DFT results

DFT (r2SCAN) gives a neutral Pb self-interstitial in Pb3Sn2S4Se (No. 44) (30-atom supercell, referenced to the pure elements) a formation energy of 1.68 eV.

optB88-vdW predicts that a Ti4TaRu(010) slab (No. 12) (11.1 Å slab) (remark: doubtful: it includes the strain energy of another functional's geometry) has a specific surface energy of 2.27 J/m2.